crystal & symmetry & case & theory & remark & result \\
\hline
TiFe4Ir & F-43m & -1.2% uniaxial strain along [001] & PBEsol & - & E$_{strain}$ 1.332 meV atom⁻¹; uniaxial stress σ (positive in tension) -2.834 GPa \\
In2Ga4SeS5 & Cm & +3.6% shear strain between [010] and [100] & SevenNet-l3i5+D3(BJ) (machine-learned potential) & - & E$_{strain}$ 0.973 meV atom⁻¹; shearing stress (τ) 0.363 GPa \\
rhombohedral Ag$_3$InSnBi & R3, no. 146 & strained +3% in shear between [0001] and [1$\bar{1}$00] & r2SCAN & doubtful: the cells may differ in a second way, such as a distortion that only some of them made, so their differences needn't come from the stated change & E$_{strain}$ -0.644 meV atom⁻¹; shearing stress (τ) -0.018 GPa \\
trigonal Mg$_3$Nb$_6$O$_{11}$ & P$\bar{3}$m1, no. 164 & ε$_{biax}$ = +0.75% in the (10$\bar{1}$0) plane & r2SCAN & - & E$_{strain}$ 1.347 meV atom⁻¹; direction-averaged in-plane stress σ$_{ip}$ (positive for tension) 2.702 GPa \\
tetragonal SiS2 & I-42d & +1.2% shear strain between [110] and [001] & PBEsol & - & E$_{strain}$ 0.313 meV atom⁻¹; shearing stress (τ) 0.386 GPa \\
Ta2VO6 & P42/mnm & -1% biaxial strain in the (100) plane & MACE-MPA-0 (machine-learned potential) & not the ground state & E$_{strain}$ 1.662 meV atom⁻¹; direction-averaged in-plane stress σ$_{ip}$ (positive for tension) -2.203 GPa \\
Sr2Bi2O2Se3 & C2/m & +3% biaxial strain in the (001) plane, other dimensions held & r2SCAN & - & E$_{strain}$ 12.90 meV atom⁻¹; direction-averaged in-plane stress σ$_{ip}$ (positive for tension) 2.625 GPa \\
rhombohedral CaYSe$_2$ & R$\bar{3}$m, no. 166 & ε$_{biax}$ = +4.5% in the (0001) plane & PET-MAD-S 1.6 (machine-learned potential) & - & E$_{strain}$ 29.23 meV atom⁻¹; direction-averaged in-plane stress σ$_{ip}$ (positive for tension) 4.270 GPa \\
trigonal Hf$_3$TiC$_2$S$_2$ & P$\bar{3}$m1, no. 164 & ε$_{biax}$ = -1.2% in the (0001) plane & PET-OMAD-S (machine-learned potential) & - & E$_{strain}$ 4.336 meV atom⁻¹; direction-averaged in-plane stress σ$_{ip}$ (positive for tension) -4.200 GPa \\
orthorhombic Ba$_3$Ag$_3$Cd$_2$InGe$_6$ & F222, no. 22 & strained +1.12% in shear between [010] and [100] & PET-MAD-S 1.6 (machine-learned potential) & - & E$_{strain}$ 0.433 meV atom⁻¹; shearing stress (τ) 0.496 GPa \\
Zr4Te5S & C2/m & -1.5% biaxial strain in the (010) plane & r2SCAN & - & E$_{strain}$ 4.856 meV atom⁻¹; direction-averaged in-plane stress σ$_{ip}$ (positive for tension) -1.904 GPa \\
orthorhombic Mg$_2$C$_3$ & Pnnm, no. 58 & ε$_{biax}$ = -1% in the (001) plane & PET-OMat-S (machine-learned potential) & - & E$_{strain}$ 1.510 meV atom⁻¹; direction-averaged in-plane stress σ$_{ip}$ (positive for tension) -1.883 GPa \\
triclinic Hf$_4$Pt$_4$Zn$_3$Cd & P$\bar{1}$, no. 2 & (010) in-plane biaxial strain of +2.4%, no out-of-plane cell relaxation & MACE-MPA-0 (machine-learned potential) & - & E$_{strain}$ 21.89 meV atom⁻¹; direction-averaged in-plane stress σ$_{ip}$ (positive for tension) 7.736 GPa \\
L12 VPd$_3$ & - & +4.5% uniaxial strain parallel to [001] & MEAM (force field) & - & E$_{strain}$ 10.15 meV atom⁻¹; uniaxial stress σ (positive in tension) 5.235 GPa \\
tetragonal Ir$_3$Al & I4/mcm, no. 140 & ε$_{biax}$ = -1% in the (001) plane & PET-MAD-S 1.6 (machine-learned potential) & - & E$_{strain}$ 4.601 meV atom⁻¹; direction-averaged in-plane stress σ$_{ip}$ (positive for tension) -5.450 GPa \\
orthorhombic Ba$_2$HgAs$_2$ & Cmc2$_1$, no. 36 & ε$_{biax}$ = -2.4% in the (001) plane & PBEsol & - & E$_{strain}$ 8.543 meV atom⁻¹; direction-averaged in-plane stress σ$_{ip}$ (positive for tension) -1.817 GPa \\